Computed values

Task: estimate the PBEsol result for the Sr₂TiO₄ member of the Ruddlesden-Popper homologous series ((001) film clamped to the lattice of SrMoO3, space group Fmm2) (remark: not checked against measurements; its symmetry isn't settled).
Answer: strain energy with respect to the stress-free structure 61.4 meV per formula unit, average in-plane stress (tensile positive) 4.7 GPa and biaxial strain ε (ε > 0 for tension) 2.04 %

Q: What does HSE06 give for an O dangling bond (backed by one Si) near the interface of SiO2 on Si0.75Ge0.25(001) strained to Si (5.4 Å into the amorphous SiO2 from interface 1) (remark: one site in one model; one charge is only metastable; has a partly filled orbital; this method missed its lab check)?
A: The defect transition level (0/-1) above E_V of Si₀.₇₅Ge₀.₂₅ is -0.41 eV.